Relaxed structures from a DFT study of Mg on Si's site at the Si core of the Frank partial of vacancy type in SiC (P63mc)

They can include metastable forms and reference structures, such as a clean host or a free molecule. Learned potentials proposed many of the starting structures, and made any amorphous part.

The defect in the dipole's cell (C360MgSi359), relaxed in r2SCAN:
720
Lattice="15.9459 -19.0004 0.0069 16.0182 19.0004 0.1043 0 0 12.3107" pbc="T T T"
Si 21.269 -10.886 0.047
C 14.192 -6.491 0.048
Si 19.483 -8.453 0.075
C 19.48 -6.552 0.084
Si 15.986 -5.918 0.092
Si 21.229 -5.871 0.082
C 16.021 -4.033 0.095
C 21.256 -4 0.099
C 10.708 -3.705 0.071
Si 17.793 -3.437 0.118
Si 12.553 -3.34 0.106
C 8.99 2.87 0.117
Si 21.25 3.991 0.147
C 10.691 5.608 0.116
Si 7.117 5.749 0.064
C 16.011 5.932 0.124
C 21.276 5.852 0.106
Si 12.461 6.379 0.119
Si 17.772 6.572 0.116
C 7.137 7.65 0.063
C 12.472 8.255 0.097
C 17.769 8.465 0.09
Si 10.663 8.684 0.087
Si 15.993 9.08 0.091
C 10.668 10.564 0.065
C 17.874 -1.558 0.153
C 12.69 -1.51 0.19
Si 10.987 -0.872 0.249
Si 16.135 -0.934 0.163
Si 21.36 -0.913 0.153
C 16.127 0.934 0.195
Si 14.394 1.553 0.209
Si 19.541 1.552 0.224
C 14.295 3.412 0.164
C 19.493 3.424 0.157
Si 10.739 3.756 0.154
Si 16.035 4.059 0.154
C 11.045 0.917 0.295
C 21.278 0.919 0.305
Si 9.237 1.045 0.398
Si 6.33 0.247 1.221
C 4.489 -0.358 1.347
C 25.257 0.461 1.345
C 7.996 -3.323 1.4
C 2.627 -2.902 1.442
Si 4.453 -2.309 1.416
Si 0.784 0.324 1.423
C 16.781 -16.756 1.465
C 18.621 -14.206 1.516
C 13.231 -14.041 1.496
Si 15.03 -13.489 1.505
Si 20.415 -13.527 1.545
C 15.04 -11.577 1.534
C 9.73 -11.097 1.514
Si 13.29 -10.819 1.531
C 13.257 -8.928 1.547
Mg 16.841 -8.455 1.542
C 7.94 -8.385 1.497
Si 11.513 -8.147 1.532
C 6.163 -5.675 1.474
Si 7.969 -5.232 1.457
Si 24.228 -1.105 1.54
C 30.891 -0.308 1.535
Si 27.183 0.531 1.477
C 6.348 2.282 1.474
Si 2.659 2.881 1.466
C 20.429 -11.626 1.573
Si 18.636 -10.99 1.56
C 18.773 -9.171 1.6
C 23.935 -8.748 1.602
Si 22.124 -8.31 1.6
C 16.836 -6.394 1.625
C 22.123 -6.44 1.614
C 11.517 -6.262 1.556
Si 18.592 -5.925 1.626
Si 13.345 -5.837 1.588
Si 23.864 -5.713 1.603
C 13.398 -3.981 1.641
C 18.662 -4.04 1.649
C 23.847 -3.891 1.6
Si 20.401 -3.397 1.646
Si 9.814 -3.02 1.613
Si 25.497 -2.977 1.593
C 29.11 -2.934 1.566
C 27.364 2.52 1.56
Si 29.185 3.026 1.571
Si 8.034 3.314 1.629
Si 23.878 3.801 1.576
C 8.03 5.216 1.617
C 23.933 5.648 1.586
Si 25.755 6.005 1.598
Si 9.779 6.102 1.646
Si 20.416 6.509 1.642
C 9.803 7.982 1.629
Si 7.986 8.375 1.606
C 15.125 8.424 1.634
C 20.417 8.392 1.62
Si 23.995 8.723 1.605
Si 13.332 8.944 1.631
Si 18.656 9.077 1.624
C 13.322 10.842 1.608
C 18.641 10.977 1.605
Si 11.513 11.3 1.602
Si 22.2 11.413 1.6
Si 16.858 11.634 1.603
C 11.498 13.214 1.59
C 16.841 13.556 1.582
Si 13.216 14.088 1.581
Si 18.636 14.172 1.574
Si 14.969 16.755 1.553
Si 15.188 -3.414 1.654
C 15.277 -1.546 1.702
C 20.497 -1.535 1.687
Si 13.555 -0.914 1.728
Si 18.734 -0.937 1.697
Si 16.962 1.563 1.734
C 11.68 3.323 1.705
C 16.897 3.441 1.697
C 22.093 3.361 1.691
Si 13.414 3.994 1.697
Si 18.644 4.056 1.692
C 13.373 5.843 1.663
C 18.641 5.933 1.658
Si 15.128 6.539 1.659
C 9.935 -1.181 1.819
C 13.568 0.929 1.758
C 18.698 0.93 1.754
Si 11.835 1.511 1.809
Si 22.168 1.515 1.883
C 8.763 -0.102 2.064
C 7.301 -0.571 2.578
Si 24.477 1.275 2.831
Si 7.177 -2.524 2.894
Si 3.556 0.309 2.918
C 14.039 -16.694 3.001
Si 15.871 -16.098 3.009
C 15.913 -14.177 3.042
Si 12.382 -13.297 3.039
Si 8.845 -7.851 3.036
C 8.831 -5.95 3.015
Si 5.31 -4.952 3.005
C 5.343 -3.003 2.965
C 1.716 -0.326 2.953
C 28.058 -0.27 3.039
C 3.585 2.235 2.997
Si 5.398 2.91 3.025
Si 17.715 -13.556 3.058
C 17.724 -11.645 3.092
C 12.383 -11.384 3.066
Si 15.944 -10.998 3.082
Si 21.271 -10.885 3.118
Si 10.638 -10.567 3.056
C 10.594 -8.674 3.067
Si 19.496 -8.451 3.113
Si 14.152 -8.354 3.101
Si 24.803 -8.04 3.143
C 14.192 -6.48 3.133
C 24.803 -6.169 3.141
Si 15.989 -5.903 3.14
Si 10.662 -5.575 3.094
Si 26.521 -5.268 3.136
C 10.708 -3.705 3.149
Si 22.992 -3.318 3.139
C 26.495 -3.338 3.129
Si 28.157 -2.334 3.1
C 23.157 -1.42 3.113
Si 29.957 0.356 3.071
C 24.697 3.094 3.094
Si 26.543 3.325 3.109
C 5.388 4.859 3.081
C 26.601 5.248 3.132
Si 7.118 5.748 3.143
Si 23.075 6.33 3.137
C 7.138 7.649 3.144
C 23.076 8.205 3.142
C 10.669 10.564 3.144
C 21.301 10.847 3.141
C 15.975 10.982 3.146
Si 14.175 11.554 3.142
Si 19.537 11.585 3.139
C 14.148 13.495 3.122
C 19.527 13.507 3.117
Si 15.927 14.188 3.117
C 15.902 16.117 3.094
Si 17.724 16.749 3.082
C 21.289 -8.998 3.152
C 19.487 -6.551 3.153
Si 21.233 -5.87 3.155
C 16.019 -4.026 3.208
C 21.257 -3.998 3.176
Si 17.794 -3.433 3.191
Si 12.553 -3.339 3.184
C 17.874 -1.557 3.233
Si 16.135 -0.933 3.244
Si 21.361 -0.912 3.231
C 8.99 2.87 3.195
C 14.295 3.412 3.241
C 19.493 3.424 3.235
Si 10.739 3.756 3.232
Si 21.25 3.991 3.225
Si 16.035 4.059 3.232
C 10.691 5.608 3.194
C 16.011 5.932 3.202
C 21.276 5.852 3.183
Si 12.461 6.379 3.197
Si 17.772 6.572 3.193
C 12.472 8.255 3.175
C 17.769 8.465 3.168
Si 10.663 8.684 3.165
Si 21.321 8.956 3.154
Si 15.993 9.08 3.168
C 15.818 -9.154 3.305
C 12.69 -1.509 3.269
Si 10.987 -0.871 3.327
C 16.126 0.934 3.274
Si 14.394 1.553 3.287
Si 19.541 1.552 3.302
C 11.045 0.917 3.373
C 21.278 0.918 3.385
Si 9.237 1.045 3.476
Si 6.33 0.246 4.3
C 4.489 -0.358 4.425
C 25.257 0.461 4.423
C 16.781 -16.756 4.543
Si 7.968 -5.232 4.535
C 7.996 -3.323 4.478
C 2.627 -2.902 4.519
Si 4.453 -2.31 4.493
Si 0.784 0.324 4.5
Si 2.66 2.88 4.544
C 18.618 -14.204 4.595
C 13.229 -14.043 4.574
Si 15.029 -13.5 4.589
Si 20.405 -13.517 4.622
C 15.033 -11.589 4.629
C 9.729 -11.097 4.591
Si 18.607 -10.993 4.636
Si 13.283 -10.823 4.61
C 13.24 -8.929 4.642
C 7.94 -8.385 4.574
Si 11.5 -8.144 4.616
C 11.515 -6.261 4.636
C 6.162 -5.675 4.551
C 29.11 -2.933 4.644
Si 24.228 -1.104 4.618
C 30.891 -0.307 4.613
Si 27.183 0.531 4.555
C 6.349 2.281 4.553
C 27.363 2.519 4.638
Si 29.184 3.024 4.649
Si 14.969 16.755 4.63
C 20.405 -11.591 4.65
C 18.607 -9.096 4.663
C 23.94 -8.746 4.687
Si 16.843 -8.444 4.675
Si 22.133 -8.306 4.681
C 16.844 -6.559 4.687
C 22.124 -6.437 4.693
Si 18.615 -5.941 4.689
Si 13.341 -5.83 4.67
Si 23.867 -5.711 4.681
C 18.647 -4.062 4.724
C 13.394 -3.977 4.723
C 23.847 -3.89 4.678
Si 15.181 -3.404 4.738
Si 20.397 -3.406 4.721
Si 9.813 -3.02 4.691
Si 25.498 -2.976 4.672
Si 8.035 3.315 4.708
Si 23.877 3.801 4.654
C 8.031 5.217 4.696
C 23.932 5.648 4.664
C 13.373 5.843 4.741
C 18.641 5.933 4.736
Si 25.754 6.004 4.675
Si 9.779 6.102 4.724
Si 15.128 6.539 4.736
Si 20.416 6.509 4.72
C 9.803 7.982 4.707
Si 7.986 8.377 4.684
C 15.125 8.424 4.712
C 20.417 8.392 4.697
Si 23.994 8.723 4.682
Si 13.332 8.944 4.709
Si 18.656 9.077 4.702
C 13.322 10.843 4.686
C 18.64 10.977 4.682
Si 11.513 11.3 4.681
Si 22.199 11.413 4.677
Si 16.858 11.634 4.68
C 11.498 13.215 4.668
C 16.841 13.556 4.659
Si 13.216 14.088 4.658
Si 18.636 14.172 4.652
C 15.274 -1.54 4.786
C 20.492 -1.542 4.764
Si 13.553 -0.911 4.808
Si 18.733 -0.936 4.775
C 13.567 0.931 4.837
C 18.698 0.93 4.832
Si 16.962 1.564 4.812
C 11.68 3.323 4.783
C 16.897 3.441 4.775
C 22.093 3.361 4.769
Si 13.415 3.994 4.775
Si 18.644 4.057 4.77
C 9.934 -1.181 4.896
Si 11.834 1.512 4.887
Si 22.168 1.515 4.962
C 8.763 -0.102 5.142
C 7.3 -0.571 5.656
Si 24.477 1.275 5.909
C 5.343 -3.003 6.042
Si 7.176 -2.524 5.971
C 1.717 -0.327 6.03
Si 3.556 0.309 5.996
C 14.039 -16.695 6.079
Si 15.871 -16.1 6.088
C 15.914 -14.18 6.122
Si 17.711 -13.555 6.137
Si 12.38 -13.299 6.118
C 12.378 -11.386 6.144
Si 10.634 -10.569 6.134
C 10.588 -8.676 6.147
Si 8.84 -7.851 6.115
C 8.83 -5.95 6.093
Si 5.309 -4.952 6.082
C 28.058 -0.271 6.116
Si 29.957 0.355 6.149
C 3.585 2.236 6.075
Si 5.397 2.914 6.101
C 17.718 -11.639 6.17
Si 15.942 -10.971 6.163
Si 21.264 -10.882 6.198
C 15.931 -9.075 6.2
C 21.259 -8.997 6.212
Si 14.175 -8.364 6.178
Si 19.478 -8.434 6.207
Si 24.805 -8.039 6.223
C 14.195 -6.485 6.207
C 19.484 -6.546 6.232
C 24.804 -6.169 6.219
Si 15.985 -5.927 6.227
Si 21.237 -5.867 6.233
Si 10.66 -5.574 6.174
Si 26.522 -5.268 6.214
C 10.706 -3.705 6.228
Si 22.991 -3.318 6.216
C 26.495 -3.338 6.207
Si 28.157 -2.334 6.178
C 23.156 -1.42 6.19
C 24.697 3.093 6.171
Si 26.542 3.325 6.187
C 5.384 4.87 6.155
C 26.599 5.247 6.21
Si 7.116 5.751 6.22
Si 23.074 6.33 6.214
C 7.13 7.654 6.22
C 23.075 8.205 6.22
C 17.769 8.465 6.245
Si 10.663 8.685 6.243
Si 21.321 8.956 6.231
Si 15.993 9.08 6.246
C 10.67 10.565 6.224
C 21.3 10.847 6.218
C 15.976 10.983 6.224
Si 14.176 11.554 6.22
Si 19.536 11.585 6.217
C 14.148 13.495 6.2
C 19.526 13.507 6.195
Si 15.927 14.188 6.195
C 15.903 16.117 6.172
Si 17.724 16.749 6.16
C 16.029 -4.053 6.267
C 21.254 -3.999 6.253
Si 17.796 -3.439 6.269
Si 12.549 -3.338 6.264
C 17.873 -1.562 6.309
C 12.688 -1.509 6.347
Si 16.136 -0.931 6.322
Si 21.358 -0.915 6.308
C 8.991 2.87 6.274
C 14.295 3.412 6.319
C 19.493 3.423 6.313
Si 10.739 3.756 6.31
Si 21.25 3.991 6.303
Si 16.036 4.059 6.31
C 10.691 5.608 6.272
C 16.011 5.932 6.279
C 21.276 5.852 6.261
Si 12.462 6.38 6.275
Si 17.772 6.572 6.271
C 12.472 8.255 6.253
Si 10.985 -0.871 6.405
C 16.128 0.935 6.353
Si 14.394 1.554 6.365
Si 19.541 1.552 6.38
C 11.044 0.917 6.451
C 21.277 0.916 6.461
Si 9.236 1.046 6.554
Si 6.33 0.247 7.376
C 4.489 -0.357 7.503
C 25.257 0.46 7.5
C 16.782 -16.759 7.62
C 6.161 -5.675 7.629
Si 7.967 -5.232 7.613
C 7.995 -3.323 7.556
C 2.627 -2.902 7.597
Si 4.453 -2.31 7.571
Si 0.784 0.323 7.578
Si 27.183 0.531 7.633
C 6.348 2.285 7.63
Si 2.659 2.881 7.622
C 18.617 -14.202 7.672
C 13.231 -14.042 7.651
Si 15.029 -13.491 7.663
Si 20.403 -13.515 7.701
C 15.038 -11.576 7.69
C 20.403 -11.589 7.729
C 9.726 -11.099 7.669
Si 18.605 -10.994 7.719
Si 13.283 -10.824 7.687
C 18.601 -9.096 7.74
C 13.256 -8.93 7.704
Si 16.832 -8.455 7.736
C 7.934 -8.385 7.651
Si 11.507 -8.148 7.691
C 11.517 -6.263 7.711
Si 13.342 -5.834 7.75
Si 25.497 -2.977 7.749
C 29.11 -2.933 7.721
Si 24.227 -1.105 7.696
C 30.891 -0.308 7.69
C 27.363 2.519 7.715
Si 29.185 3.025 7.727
Si 23.877 3.8 7.732
C 23.931 5.647 7.741
C 11.499 13.215 7.746
C 16.841 13.556 7.737
Si 13.217 14.089 7.736
Si 18.636 14.172 7.73
Si 14.969 16.754 7.708
C 23.929 -8.746 7.758
Si 22.118 -8.305 7.756
C 16.844 -6.565 7.764
C 22.12 -6.437 7.77
Si 18.612 -5.939 7.775
Si 23.866 -5.711 7.759
C 18.646 -4.063 7.803
C 13.396 -3.98 7.797
C 23.845 -3.89 7.756
Si 15.186 -3.419 7.811
Si 20.396 -3.407 7.801
Si 9.812 -3.02 7.769
C 20.491 -1.544 7.842
Si 8.035 3.316 7.785
C 22.092 3.36 7.846
Si 18.644 4.057 7.847
C 8.03 5.219 7.773
C 13.374 5.843 7.819
C 18.641 5.933 7.813
Si 25.753 6.003 7.753
Si 9.778 6.103 7.802
Si 15.128 6.539 7.814
Si 20.416 6.509 7.798
C 9.8 7.983 7.784
Si 7.983 8.378 7.762
C 15.126 8.424 7.79
C 20.417 8.392 7.775
Si 23.992 8.723 7.76
Si 13.332 8.944 7.787
Si 18.656 9.078 7.78
C 13.324 10.843 7.763
C 18.641 10.977 7.76
Si 11.515 11.3 7.758
Si 22.197 11.413 7.754
Si 16.858 11.634 7.758
C 15.277 -1.551 7.858
Si 13.554 -0.915 7.884
Si 18.732 -0.938 7.853
C 13.569 0.928 7.914
C 18.697 0.929 7.909
Si 16.963 1.565 7.89
C 11.681 3.322 7.861
C 16.897 3.442 7.852
Si 13.415 3.994 7.853
C 9.932 -1.181 7.974
Si 11.836 1.511 7.964
Si 22.167 1.514 8.039
C 8.762 -0.102 8.22
C 7.3 -0.571 8.733
Si 7.176 -2.524 9.049
Si 24.477 1.274 8.987
C 5.343 -3.003 9.12
C 1.716 -0.326 9.108
Si 3.556 0.309 9.074
C 14.038 -16.696 9.156
Si 15.871 -16.101 9.164
C 15.913 -14.184 9.194
Si 17.709 -13.554 9.216
Si 12.38 -13.299 9.195
C 17.716 -11.639 9.247
C 12.376 -11.387 9.218
Si 15.936 -10.972 9.238
Si 10.634 -10.568 9.21
C 15.929 -9.077 9.238
C 10.581 -8.675 9.216
Si 8.84 -7.852 9.188
C 8.83 -5.95 9.169
Si 5.309 -4.952 9.16
C 28.058 -0.271 9.194
Si 29.957 0.355 9.226
C 3.584 2.236 9.152
Si 5.397 2.914 9.178
C 24.696 3.092 9.249
C 5.384 4.869 9.232
C 15.903 16.117 9.25
Si 17.724 16.749 9.238
Si 21.263 -10.882 9.28
C 21.255 -8.997 9.288
Si 14.171 -8.37 9.253
Si 19.469 -8.436 9.295
Si 24.803 -8.039 9.296
C 14.194 -6.488 9.283
C 19.481 -6.547 9.311
C 24.803 -6.169 9.296
Si 15.985 -5.934 9.314
Si 21.234 -5.868 9.314
Si 10.66 -5.575 9.251
Si 26.521 -5.268 9.291
C 16.029 -4.057 9.342
C 21.253 -4 9.332
C 10.706 -3.705 9.303
Si 12.55 -3.339 9.34
Si 22.99 -3.318 9.294
C 26.494 -3.338 9.284
Si 28.156 -2.334 9.255
C 23.155 -1.421 9.267
C 8.991 2.871 9.35
Si 26.541 3.324 9.265
C 26.598 5.246 9.287
C 10.691 5.608 9.349
Si 7.116 5.751 9.298
C 21.276 5.852 9.339
Si 23.075 6.33 9.293
Si 17.772 6.572 9.349
C 7.13 7.654 9.297
C 23.075 8.205 9.298
C 12.472 8.255 9.33
C 17.769 8.465 9.323
Si 10.663 8.685 9.32
Si 21.321 8.956 9.31
Si 15.993 9.08 9.324
C 10.669 10.565 9.298
C 21.3 10.847 9.297
C 15.976 10.983 9.302
Si 14.176 11.554 9.298
Si 19.536 11.585 9.295
C 14.148 13.495 9.278
C 19.526 13.507 9.273
Si 15.927 14.188 9.272
Si 17.795 -3.441 9.351
C 17.873 -1.564 9.387
C 12.688 -1.51 9.423
Si 16.136 -0.932 9.397
Si 21.358 -0.916 9.387
C 16.128 0.934 9.428
Si 14.395 1.553 9.443
C 14.295 3.412 9.397
C 19.493 3.423 9.39
Si 10.739 3.756 9.387
Si 21.25 3.991 9.38
Si 16.036 4.059 9.388
C 16.011 5.932 9.357
Si 12.461 6.38 9.353
Si 10.986 -0.871 9.482
C 11.044 0.917 9.528
C 21.277 0.916 9.539
Si 19.541 1.551 9.458
Si 9.237 1.046 9.631
Si 6.33 0.247 10.453
C 7.996 -3.323 10.633
Si 4.452 -2.309 10.649
C 4.489 -0.358 10.58
C 25.256 0.46 10.578
C 16.781 -16.756 10.698
C 18.617 -14.204 10.75
C 13.226 -14.049 10.728
Si 15.024 -13.499 10.732
C 9.729 -11.097 10.747
C 7.94 -8.385 10.73
C 6.162 -5.675 10.707
Si 7.968 -5.232 10.69
C 2.627 -2.902 10.675
Si 0.784 0.324 10.656
Si 27.182 0.53 10.71
C 6.349 2.282 10.705
Si 2.658 2.881 10.7
Si 20.403 -13.516 10.78
C 15.028 -11.606 10.751
C 20.403 -11.591 10.808
Si 18.602 -10.992 10.801
Si 13.285 -10.822 10.759
C 18.594 -9.098 10.822
C 13.224 -8.928 10.765
C 23.937 -8.746 10.83
Si 16.805 -8.472 10.813
Si 22.127 -8.307 10.829
Si 11.5 -8.148 10.759
C 16.839 -6.571 10.847
C 22.12 -6.438 10.848
C 11.515 -6.263 10.787
Si 13.343 -5.836 10.829
Si 23.864 -5.712 10.836
C 23.846 -3.891 10.833
Si 9.813 -3.021 10.847
Si 25.497 -2.977 10.826
C 29.11 -2.933 10.799
Si 24.227 -1.105 10.773
C 30.891 -0.308 10.768
C 27.362 2.517 10.793
Si 29.182 3.023 10.805
Si 23.877 3.801 10.809
C 8.031 5.217 10.849
C 23.932 5.648 10.819
Si 25.754 6.004 10.831
Si 7.985 8.377 10.839
Si 23.994 8.724 10.838
C 13.322 10.843 10.841
C 18.641 10.977 10.838
Si 11.513 11.3 10.835
Si 22.2 11.413 10.833
Si 16.858 11.634 10.836
C 11.498 13.215 10.823
C 16.841 13.556 10.815
Si 13.216 14.088 10.814
Si 18.636 14.172 10.807
Si 14.969 16.755 10.786
Si 18.605 -5.949 10.862
C 18.645 -4.067 10.882
C 13.395 -3.98 10.872
Si 15.182 -3.409 10.883
Si 20.394 -3.409 10.881
C 15.274 -1.542 10.929
C 20.491 -1.544 10.92
Si 18.733 -0.937 10.931
Si 8.035 3.315 10.862
C 11.68 3.323 10.938
C 16.897 3.441 10.93
C 22.092 3.361 10.923
Si 13.415 3.994 10.93
Si 18.644 4.057 10.925
C 13.373 5.843 10.896
C 18.641 5.933 10.891
Si 9.779 6.103 10.879
Si 15.128 6.539 10.892
Si 20.416 6.509 10.876
C 9.802 7.982 10.861
C 15.125 8.424 10.867
C 20.417 8.392 10.853
Si 13.332 8.944 10.864
Si 18.656 9.077 10.857
Si 13.553 -0.912 10.959
C 13.568 0.93 10.991
C 18.698 0.93 10.986
Si 11.835 1.512 11.042
Si 16.962 1.564 10.967
C 9.934 -1.181 11.052
Si 22.168 1.515 11.115
C 8.763 -0.103 11.297
C 7.3 -0.571 11.81
Si 7.176 -2.524 12.127
Si 24.477 1.275 12.064
C 14.038 -16.695 12.234
Si 15.87 -16.097 12.243
C 15.823 -9.147 12.191
C 8.831 -5.95 12.247
Si 5.31 -4.952 12.238
C 5.343 -3.003 12.198
C 1.716 -0.326 12.186
Si 3.556 0.309 12.151
C 3.585 2.235 12.229
C 15.911 -14.179 12.273
Si 17.71 -13.549 12.293
Si 12.382 -13.297 12.272
C 17.716 -11.64 12.327
C 12.384 -11.384 12.298
Si 15.926 -10.965 12.291
Si 10.639 -10.567 12.289
C 10.592 -8.675 12.299
Si 14.175 -8.381 12.305
Si 8.845 -7.852 12.269
Si 10.662 -5.576 12.327
Si 28.156 -2.334 12.333
C 23.156 -1.42 12.345
C 28.058 -0.271 12.272
Si 29.957 0.356 12.304
Si 5.398 2.911 12.254
C 24.697 3.093 12.327
Si 26.542 3.325 12.342
C 5.388 4.859 12.306
C 15.902 16.117 12.328
Si 17.724 16.75 12.316
C 21.281 -8.999 12.352
Si 24.802 -8.04 12.374
C 24.803 -6.17 12.374
Si 26.521 -5.268 12.369
Si 22.99 -3.319 12.371
C 26.494 -3.338 12.362
C 26.6 5.248 12.365
Si 23.075 6.33 12.37
C 23.076 8.205 12.376
Si 21.322 8.956 12.387
C 21.301 10.847 12.374
C 15.975 10.982 12.379
Si 14.175 11.554 12.375
Si 19.537 11.585 12.373
C 14.148 13.495 12.356
C 19.527 13.507 12.351
Si 15.927 14.188 12.35
